Computed values

r2SCAN+rVV10 run on SbSiTe4 (P-1) finished: atomic volume = 33 Å3/atom